Calculated properties

r2SCAN+rVV10 gives Zr2Nb4In (No. 65) a volume per atom of 19.6 Å³/atom.

the Bethe-Salpeter equation (on r2SCAN's bands) gives RbZnBrCl2 (Pnma) (gap: G0W0) a BSE-calculated electron–hole binding energy of the lowest-lying spin-singlet exciton of 0.853 eV, an E(first bright exciton) − E(S_1) of 0.000 meV, an E(first non-dark singlet) − E(S_1) of 0.000 meV, a total oscillator strength density of the lowest-lying bright exciton of 0.68 per nm³, a first bright exciton's oscillator strength in its most strongly absorbed polarisation of 2.0 per nm³ and an E(S_1) − E(T_1) of 241.0 meV.

PBE0 gives RbTlEr4Ta2W4O24 (No. 5) a total (electronic + ionic) dielectric constant of 16.2.

r²SCAN gives the (01-14) surface of Tl2AgInSb2Te2Se4 (No. 164) a surface energy γ of 0.24 J/m².

r²SCAN gives KCaCdAlS4 (No. 7) a formation energy per atom of -1.48 eV/atom.

Boltzmann equation in PET-MAD, on a structure that the potential relaxed and DFT didn't gives Tl3AsTe3 (No. 198) (temperature: 300) an off-diagonal share of the lattice thermal conductivity at 300 K in an MLIP-based BTE calculation of 53.35 %, a relative weight of the four-phonon channel in the scattering of phonons that carry heat, from MLIP-based Boltzmann transport at 300 K of 14.2 %, a phonon mean free path at 50% cumulative lattice thermal conductivity at 300 K (BTE, machine-learning potential) of 4.7 nm, a lattice thermal conductivity κ_a at 300 K (Boltzmann transport, ML potential) of 0.21 W/mK, a lattice thermal conductivity along the b axis at 300 K from the Boltzmann transport equation with a machine-learning potential of 0.21 W/mK and a c-axis κ_lat at 300 K from Boltzmann transport with a machine-learned force field of 0.21 W/mK.

Boltzmann equation in r2SCAN+U predicts that MnV2O6 (C2/m) (temperature: 300) (remark: without scattering by spins) has an average lattice thermal conductivity at 300 K from the Boltzmann transport equation with r2SCAN+U of 3.15 W/mK, a lowest directional κ_L at 300 K (r²SCAN+U) of 1.58 W/mK and a κ_lat anisotropy (most conductive over least conductive direction) at T = 300 K calculated with r2SCAN+U of 2.9.

r2SCAN+rVV10 predicts that Ba(IO3)2 (barium iodate) (No. 15) has a ρ of 5.03 g/cm^3, an energy above the convex hull of competing phases of -125 meV/atom and a crystal binding energy relative to isolated atoms of 3.66 eV/atom. In the lab, it shows a density of 5.23 g/cm³ (293 K).